We ran DFT-r2SCAN on the (110) facet of NiPdGe2 (#25) (thickness t = 9.7 Å) and found that its calculated energy gap is 0.00 eV.
When the (010) facet of Sn3HfO8 (#65) (thickness t = 3.4 Å) is calculated with DFT-PBE, the calculated energy gap is 0.00 eV.
We ran DFT-r2SCAN on the (100) facet of WTaN2 (#31) (thickness t = 4.6 Å) and found that its calculated energy gap is 0.00 eV.
When KCsS3 (#36) is calculated with HSE06@PBE, the calculated energy gap is 2.48 eV.